Calculated properties

According to r2SCAN+D3(BJ), PtTa₂S₄Se₂ [C2/m, No. 12] (remark: without LO-TO splitting) has a highest zone-center phonon of 377 cm⁻¹.
According to PET-OMat-S (machine-learned potential), tetracobalt nitride [Pm3̄m, No. 221] (+2% strain along [111], no Poisson relaxation) (remark: without LO-TO splitting) has a highest zone-center phonon of 606 cm⁻¹.